Computed values

amorphous SiO2 surface bearing 4.1 OH groups per nm², reaction [C8H10O2Si]H* + RuO4 → [C8H10O2Si]ORuO2(OH)* at a full inhibitor layer of trimethoxy(phenyl)silane (bound by SiPh(OMe)3 + H* → SiC8H11O2* + CH4O; 2.1 per nm²), 1.45 nm² of surface per supercell by r2SCAN+rVV10 (remark: one patch of a glass that a learned potential made; the slab has a lower form) → d(H–O) of the reacting pair at the TS 1.17 Å, d(C–O) of the reacting pair at the TS 2.56 Å, d(C–H) of the reacting pair at the TS 1.41 Å